Relaxed structures from a DFT study of HCHO adsorbed on Ru(0001) precovered with 11.8 O per nm²

They can include metastable forms and reference structures, such as a clean host or a free molecule. Learned potentials proposed many of the starting structures, and made any amorphous part.

A slab (CH2O13Ru64), relaxed in rev-vdW-DF2 with the first 32 atoms held:
80
Lattice="10.8425 0 0 -5.4212 9.3898 0 0 0 25" pbc="T T F"
Ru 0 1.565 6
Ru 2.711 1.565 6
Ru 5.421 1.565 6
Ru 8.132 1.565 6
Ru -1.355 3.912 6
Ru 1.355 3.912 6
Ru 4.066 3.912 6
Ru 6.777 3.912 6
Ru -2.711 6.26 6
Ru 0 6.26 6
Ru 2.711 6.26 6
Ru 5.421 6.26 6
Ru -4.066 8.607 6
Ru -1.355 8.607 6
Ru 1.355 8.607 6
Ru 4.066 8.607 6
Ru 1.355 0.783 8.138
Ru 4.066 0.783 8.138
Ru 6.777 0.783 8.138
Ru 9.487 0.783 8.138
Ru 0 3.13 8.138
Ru 2.711 3.13 8.138
Ru 5.421 3.13 8.138
Ru 8.132 3.13 8.138
Ru -1.355 5.477 8.138
Ru 1.355 5.477 8.138
Ru 4.066 5.477 8.138
Ru 6.777 5.477 8.138
Ru -2.711 7.825 8.138
Ru 0 7.825 8.138
Ru 2.711 7.825 8.138
Ru 5.421 7.825 8.138
Ru -0.008 1.585 10.257
Ru 2.705 1.569 10.312
Ru 5.413 1.585 10.258
Ru 8.125 1.569 10.312
Ru -1.341 3.904 10.255
Ru 1.334 3.91 10.257
Ru 4.08 3.905 10.257
Ru 6.756 3.911 10.259
Ru -2.719 6.279 10.258
Ru -0.006 6.264 10.313
Ru 2.703 6.279 10.258
Ru 5.415 6.263 10.313
Ru -4.052 8.598 10.257
Ru -1.376 8.605 10.257
Ru 1.37 8.599 10.255
Ru 4.046 8.604 10.26
Ru 1.373 0.795 12.423
Ru 4.045 0.794 12.429
Ru 6.794 0.79 12.425
Ru 9.466 0.799 12.427
Ru 2.711 3.109 12.425
Ru 8.136 3.109 12.425
Ru -1.335 5.485 12.426
Ru 1.333 5.489 12.43
Ru 4.084 5.486 12.425
Ru 6.755 5.49 12.43
Ru 0.002 7.806 12.426
Ru 5.423 7.801 12.431
Ru -0.004 3.133 12.462
Ru 5.417 3.132 12.462
Ru -2.713 7.827 12.461
Ru 2.705 7.827 12.461
O 0.003 1.556 13.661
O 5.423 1.555 13.659
O -1.362 3.917 13.667
O 1.364 3.915 13.66
O 4.055 3.914 13.661
O 6.79 3.912 13.654
O -2.703 6.251 13.658
O 2.708 6.251 13.658
O -4.07 8.621 13.665
O -1.346 8.61 13.66
O 1.347 8.612 13.667
O 4.072 8.618 13.658
O 5.429 6.256 15.293
H 5.444 8.218 15.825
C 5.433 7.143 16.117
H 5.425 6.913 17.208

A slab (CH2O13Ru64), relaxed in rev-vdW-DF2 with the first 32 atoms held:
80
Lattice="10.8425 0 0 -5.4212 9.3898 0 0 0 25" pbc="T T F"
Ru 0 1.565 6
Ru 2.711 1.565 6
Ru 5.421 1.565 6
Ru 8.132 1.565 6
Ru -1.355 3.912 6
Ru 1.355 3.912 6
Ru 4.066 3.912 6
Ru 6.777 3.912 6
Ru -2.711 6.26 6
Ru 0 6.26 6
Ru 2.711 6.26 6
Ru 5.421 6.26 6
Ru -4.066 8.607 6
Ru -1.355 8.607 6
Ru 1.355 8.607 6
Ru 4.066 8.607 6
Ru 1.355 0.783 8.138
Ru 4.066 0.783 8.138
Ru 6.777 0.783 8.138
Ru 9.487 0.783 8.138
Ru 0 3.13 8.138
Ru 2.711 3.13 8.138
Ru 5.421 3.13 8.138
Ru 8.132 3.13 8.138
Ru -1.355 5.477 8.138
Ru 1.355 5.477 8.138
Ru 4.066 5.477 8.138
Ru 6.777 5.477 8.138
Ru -2.711 7.825 8.138
Ru 0 7.825 8.138
Ru 2.711 7.825 8.138
Ru 5.421 7.825 8.138
Ru 8.133 1.548 10.217
Ru 5.42 1.561 10.246
Ru -1.346 8.615 10.244
Ru -0.018 1.557 10.263
Ru 2.71 1.565 10.293
Ru -1.371 3.914 10.285
Ru 1.354 3.927 10.266
Ru 4.058 3.927 10.263
Ru 6.783 3.908 10.291
Ru 2.702 6.246 10.265
Ru -2.711 6.253 10.271
Ru 0.013 6.262 10.251
Ru 5.4 6.27 10.28
Ru -4.089 8.611 10.258
Ru 1.344 8.609 10.305
Ru 4.072 8.611 10.259
Ru 6.773 0.777 12.399
Ru -0.017 3.138 12.402
Ru 5.428 3.141 12.41
Ru -1.451 5.467 12.426
Ru 6.874 5.455 12.422
Ru -2.719 7.838 12.379
Ru 0.003 7.835 12.406
Ru 2.679 7.841 12.417
Ru 1.341 0.785 12.488
Ru 4.101 0.768 12.465
Ru 9.462 0.787 12.459
Ru 2.71 3.144 12.49
Ru 8.127 3.181 12.47
Ru 1.324 5.487 12.46
Ru 4.076 5.461 12.473
Ru 5.437 7.83 12.475
O 8.088 1.561 13.65
O 5.5 6.208 13.63
O -0.068 6.266 13.627
O -0.056 1.623 13.677
O 2.727 1.558 13.667
O 5.487 1.575 13.666
O 1.274 3.926 13.676
O 4.133 3.909 13.697
O 2.672 6.31 13.665
O -4.028 8.56 13.687
O -1.332 8.552 13.659
O 4.001 8.602 13.673
O -2.705 5.379 14.125
C 8.136 4.022 14.431
H -1.786 3.708 14.948
H 7.219 3.714 14.956

A slab (CH2O13Ru64), relaxed in rev-vdW-DF2 with the first 32 atoms held:
80
Lattice="10.8425 0 0 -5.4212 9.3898 0 0 0 25" pbc="T T F"
Ru 0 1.565 6
Ru 2.711 1.565 6
Ru 5.421 1.565 6
Ru 8.132 1.565 6
Ru -1.355 3.912 6
Ru 1.355 3.912 6
Ru 4.066 3.912 6
Ru 6.777 3.912 6
Ru -2.711 6.26 6
Ru 0 6.26 6
Ru 2.711 6.26 6
Ru 5.421 6.26 6
Ru -4.066 8.607 6
Ru -1.355 8.607 6
Ru 1.355 8.607 6
Ru 4.066 8.607 6
Ru 1.355 0.783 8.138
Ru 4.066 0.783 8.138
Ru 6.777 0.783 8.138
Ru 9.487 0.783 8.138
Ru 0 3.13 8.138
Ru 2.711 3.13 8.138
Ru 5.421 3.13 8.138
Ru 8.132 3.13 8.138
Ru -1.355 5.477 8.138
Ru 1.355 5.477 8.138
Ru 4.066 5.477 8.138
Ru 6.777 5.477 8.138
Ru -2.711 7.825 8.138
Ru 0 7.825 8.138
Ru 2.711 7.825 8.138
Ru 5.421 7.825 8.138
Ru -0.007 1.584 10.26
Ru 2.704 1.569 10.313
Ru 5.411 1.583 10.261
Ru 8.126 1.569 10.312
Ru -1.341 3.904 10.255
Ru 1.335 3.909 10.259
Ru 4.08 3.904 10.256
Ru 6.755 3.91 10.257
Ru -2.719 6.279 10.257
Ru -0.007 6.263 10.312
Ru 2.703 6.279 10.257
Ru 5.415 6.263 10.312
Ru -4.052 8.6 10.256
Ru -1.376 8.606 10.259
Ru 1.37 8.599 10.254
Ru 4.045 8.605 10.257
Ru 1.375 0.793 12.429
Ru 4.042 0.798 12.435
Ru 6.797 0.789 12.425
Ru 9.464 0.794 12.429
Ru 2.712 3.112 12.425
Ru 8.134 3.112 12.425
Ru -1.338 5.486 12.426
Ru 1.334 5.492 12.429
Ru 4.084 5.488 12.425
Ru 6.756 5.49 12.43
Ru 0.005 7.803 12.424
Ru 5.421 7.804 12.423
Ru -0.005 3.132 12.462
Ru 5.418 3.132 12.462
Ru -2.715 7.825 12.458
Ru 2.707 7.827 12.461
O -0.004 1.555 13.658
O 5.432 1.555 13.658
O -1.363 3.918 13.666
O 1.363 3.92 13.654
O 4.06 3.922 13.661
O 6.786 3.917 13.659
O -2.708 6.252 13.661
O 2.713 6.251 13.66
O -4.077 8.606 13.665
O -1.343 8.604 13.657
O 1.348 8.611 13.667
O 4.075 8.609 13.66
O 2.723 1.591 15.305
H -2.657 9.009 15.793
C 2.723 0.686 16.109
H 2.682 0.891 17.204
